Crystal; Space group; System; Method; Result
Sn₃Ge₂Te₆; R3̄m, #166; -; r²SCAN+rVV10; "strain ε of the layer when freed from the bulk -0.7 %; center-to-center distance between adjacent layers in the bulk 21.17 angstrom; shortest distance between atoms in adjacent layers 3.82 angstrom"
Y₃ScO₆; Ia3̄, #206; neutral O-site vacancy (V_O), μ_O at the O-rich limit; r²SCAN; formation enthalpy 6.9 eV